According to ωB97M-V//ωB97X-D3(BJ), gaseous OsO3F⁻ (singlet, anion of: fluorotrioxoosmium) has a ΔE(singlet → triplet) excluding zero-point energy of 0.27 eV.